Calculated properties

[Sn(OH)6]2- + C6H6O2 = [Sn(C6H4O2)(OH)4]2- + 2 H2O (aqueous), ligand, in any protonation state: catecholate by ωB97M-V/SMD//B3LYP-D4 with 12 explicit outer waters plus a DLPNO-CCSD(T) correction found without them (remark: not checked against measurements, and ωB97M-V/SMD's mean absolute error on binding constants is 2.5 log units) -> log10 of the equilibrium constant at 25 °C 11.0